First-principles data

- Al2Ni [Pnma]: r²SCAN V/N 13.1 Å3/atom
- LiSr2AuO4 [P4/mmm, No. 123]: SevenNet-l3i5 (machine-learned potential) V/N 14.5 Å3/atom
- HfNi6As [P4/mmm, No. 123]: r²SCAN V/N 11.9 Å3/atom
- RbPbP [P6_3mc, No. 186]: HSE V/N 33.5 Å3/atom